Task: estimate the Stillinger-Weber (force field) result for Cd3Zn3S2Se4 in P3m1.
Answer: elastic stiffness constant C44 30.61 GPa, Poisson's ratio from the Hill-averaged bulk and shear moduli 0.278, v_L (polycrystal) 4.611 km/s, polycrystalline shear wave velocity 2.557 km/s and Debye temperature from elastic constants 293.4 K

Q: What does PET-OMat-S (machine-learned potential) give for SrB6 in Pm-3m (remark: without LO-TO splitting)?
A: The top zone-centre optical mode is 1188 1/cm.